DFT results

MACE-MPA-0 (machine-learned potential) run on SiO2 (P213, No. 198), neutral V_O (site 2 of 2), supercell of 24 atoms, under silicon-rich conditions finished: formation enthalpy = 1.44 eV
vdW-DF-C09 run on NiCo2Fe2(0 0 1) surface (C2/m, No. 12), 16.4 Å slab (remark: doubtful: it includes the strain energy of another functional's geometry) finished: E_surf = 3.39 J m⁻²